| Formula | Symmetry | Case | Theory | Distance between Nb and its nearest neighbor O in the -2 charge state [Å] | Δr(Nb) from the lattice site, q = -2 [Å] | Distance between Nb and its nearest neighbor O in the -3 charge state [Å] | Δr(Nb) from the lattice site, q = -3 [Å] |
|---|---|---|---|---|---|---|---|
| Si2ON2 | Cmc21 | Nb on Si's site | DD-RSH-CAM | 1.83 | 0.66 | 1.75 | 0.84 |